DFT results

At the r2SCAN+rVV10 level, fluorine-modified NiSi(010) (initially bare, 0.9 adsorbed F/nm², Pnma indexing with b as the smallest lattice constant) (periodic surface cell, 1.13 nm² in area) (remark: a rebuilt layer, which a real surface needn't reach; the starting surface has a lower form) shows a number of broken back bonds in the cell of 4.